Q: What does HSE give for Zr on Al's site next to interstitial H in wurtzite AlN [P63mc] (in its lowest form at each charge) (remark: not checked against measurements)?
A: The (0/−1) level relative to the valence band maximum is 5.10 eV, the linear pressure coefficient of ε(0/-1) − E_VBM is 12 meV/GPa and the linear pressure coefficient of E_CBM − ε(0/-1) is 32 meV/GPa.

Q: What does r²SCAN give for interstitial O in amorphous In-Ga-Zn oxide (In:Ga:Zn = 4:2:3) (at a site where it rests at charge 0 as a peroxide ion, with O bonded to Ga at 1.96 Å, Zn at 2.07 Å, and O bonded to Zn at 2.19 Å, In at 2.29 Å, In at 2.37 Å) (remark: a learned potential made the glass; not checked against measurements, and a related check on crystals missed; one site in one model)?
A: The (0/−2) level relative to the valence band maximum is 0.81 eV.

Q: What does HSE give for an Al_i center in ordered Hf0.5Zr0.5O2 [No. 65] (remark: a lower state may be missing; the host's gap may be too narrow; this method missed its lab check)?
A: The (+3/+2) level relative to the valence band maximum is 4.91 eV and the (+3/+2) level's depth below the conduction band minimum is 0.41 eV.

Q: What does rev-vdW-DF2 give for W on S's site in free-standing monolayer 2H-MoS2 (remark: such values missed their lab check)?
A: The (+2/+1) level relative to the valence band maximum is -0.46 eV, the (+2/+1) level's depth below the conduction band minimum is 2.18 eV, the (+2/+1) charge transition level relative to the vacuum level is -6.62 eV, the (+1/0) level relative to the valence band maximum is 0.72 eV, the (+1/0) level's depth below the conduction band minimum is 1.01 eV and the (+1/0) charge transition level relative to the vacuum level is -5.44 eV.

Q: What does HSE06 on r²SCAN geometries give for an extra Cu atom in amorphous Ga2O3 (mean over cells' lowest sites) (remark: not checked against measurements; a learned potential made the glass)?
A: The (+2/+1) level relative to the valence band maximum is 2.73 eV.

Task: estimate the DD-RSH-CAM result for a Co_Al center in yttrium aluminum nitride (YAl3N4) [No. 8] (ordered alloy, Wyckoff position 2a, coordinated by 4 N at an average distance of 1.96 Å) (remark: less sure for a partly filled d or f shell; this method missed its lab check).
Answer: (+2/0) level relative to the valence band maximum 0.71 eV, (+2/0) level's depth below the conduction band minimum 3.56 eV, (0/−1) level relative to the valence band maximum 1.47 eV and (0/−1) level's depth below the conduction band minimum 2.80 eV

Q: What does HSE give for a P_i center in 3C-SiC [No. 216] (remark: a lower state may be missing; an unsure finite-size correction; the guest may have taken a host atom's site; this method missed its lab check)?
A: The (+5/+3) level relative to the valence band maximum is 0.58 eV and the (+5/+3) level's depth below the conduction band minimum is 1.65 eV.

Q: What does r²SCAN+rVV10 with HSE06 band edges give for a Ti_Mo center in hexagonal MoTe2 (remark: less sure for a partly filled d or f shell; this method missed its lab check)?
A: The (0/−1) level relative to the valence band maximum is 0.43 eV, the (0/−1) level's depth below the conduction band minimum is 0.76 eV, the (−1/−2) level relative to the valence band maximum is 0.73 eV and the (−1/−2) level's depth below the conduction band minimum is 0.46 eV.

Task: estimate the HSE result for Ti on Hf's site in monoclinic HfO2 [P21/c] (in its lowest form at each charge) (remark: not checked against measurements).
Answer: (0/−1) level relative to the valence band maximum 3.72 eV, linear pressure coefficient of ε(0/-1) − E_VBM 23 meV/GPa and linear pressure coefficient of E_CBM − ε(0/-1) -22 meV/GPa

Q: What does r²SCAN+rVV10 give for N-site CH3 substitutional in a freestanding hexagonal BN sheet (remark: the same atoms are lower as another defect; such values missed their lab check)?
A: The (+2/0) level relative to the valence band maximum is -1.30 eV, the (+2/0) charge transition level relative to the vacuum level is -7.34 eV, the (0/−2) level relative to the valence band maximum is 5.31 eV and the (0/-2) charge transition level relative to the vacuum level is -0.73 eV.

Q: What does DD-r²SCAN give for the O_i-H_i associate in α-Al2O3 [No. 167] (ground-state configuration in each charge state) (remark: not checked against measurements)?
A: The (+1/−1) level relative to the valence band maximum is 4.60 eV, the linear pressure coefficient of ε(+1/-1) − E_VBM is 5 meV/GPa and the linear pressure coefficient of E_CBM − ε(+1/-1) is 45 meV/GPa.

Q: What does DD-r²SCAN give for the H_i-P_N associate in hexagonal GaN (ground-state configuration in each charge state) (remark: not checked against measurements)?
A: The (+1/−1) level relative to the valence band maximum is 2.87 eV, the linear pressure coefficient of ε(+1/-1) − E_VBM is -6 meV/GPa and the linear pressure coefficient of E_CBM − ε(+1/-1) is 44 meV/GPa.